Computed values

Crystal  Space group  System  Method  Remark  Result
CH3CH(CH3)CH2CH(CH3)CH3* dissociation to CH3CH(CH3)CH2C(CH3)CH3* + H* at the (0001) surface of ruthenium  -  -  harmonic transition-state theory on RPBE//rev-vdW-DF2  the reactant is unbound in this method, so this means little  200 °C forward rate constant, log10(k/s⁻¹) 0.2; 300 °C forward rate constant, log10(k/s⁻¹) 2.3; 400 °C forward rate constant, log10(k/s⁻¹) 3.8
free pair of neutral argon and lanthanum atoms  -  lowest state found, head-on (180° c.m. scattering), c.m. energies  scalar-relativistic MP2  not checked against measurements; less sure, as one determinant describes the pair poorly  closest-approach distance at 3 eV 2.198 Å
MnP-type nickel monosilicide  -  vacancy-assisted diffusion of substitutional Al on Ni sites, path: the lowest for long-range travel along one line  DFT (PBEsol)  a rival form or path lies close; not checked against measurements  energy barrier to migration with the cell volume changed hydrostatically by -1.5% 2.638 eV; energy barrier to migration with the cell volume changed hydrostatically by +1.5% 2.409 eV; activation energy for migration under +2% biaxial strain in the (001) plane 2.157 eV; activation energy for migration with uniaxial stress along [100] giving -1% strain 2.621 eV; activation energy for migration with uniaxial stress along [100] giving +1% strain 2.424 eV
orthorhombic scandium monosilicide  Cmcm, #63  exchange of a host Si atom with a neighboring Si vacancy, migration path of 2.43 Å, initial-to-final site vector (0, -0.16, -0.5) in crystal coordinates  RPBE  not checked against measurements; not relaxed in its magnetic state  migration barrier 0.58 eV
baddeleyite-type hafnium(IV) oxide  -  Cr at the Hf position, charge state -2, total spin 2, approximate point group C1  HSE06 hybrid DFT  -  combined contribution of all chromium atoms to the net spin magnetisation 3.71 electrons; combined contribution of all hafnium atoms to the net spin magnetisation 0.04 electrons; combined contribution of all oxygen atoms to the net spin magnetisation 0.24 electrons
hexagonal gallium mononitride  -  Ir at the Ga position, N↑ − N↓ equivalent to 2 μB at q = 0 and 3 μB at q = -1  r2SCAN meta-GGA  from an extrapolated curve; such barriers missed their lab check, and real ones can be far lower  classical hole capture barrier at charge -1 from the configuration coordinate diagram 1.01 eV
amorphous InGaZnO4 of low density (4.75 g/cm³)  -  O atom (bonded to 1 In, 1 Ga and 1 Zn at 1.78 to 2.05 Å), defect-free, quenched sample 3  LAK on r2SCAN geometries  such values missed their lab check; a learned potential made the glass  ¹⁷O quadrupolar coupling constant C_Q 4.40 MHz
reaction CO* → C* + O* on Al-terminated θ-CuAl2(001) precovered with 10.9 O per nm²  -  1.46 nm² surface supercell  harmonic transition-state theory on r2SCAN+rVV10//rev-vdW-DF2  the same calculation in rev-vdW-DF2 missed its lab check on clean surfaces' barriers; the layer has a lower arrangement that the search missed; the saddle has no imaginary mode on a rigid slab; the surface itself rearranges; the layer rearranges into a higher form than its reference, and a lower one may exist; may include a further rebuilding of the surface; any barrier to entering the layer is left out; the saddle is mainly another motion than the bond's breaking  log₁₀ of the reaction probability per gas-surface collision at 300 °C, without blocking by the layer 0.0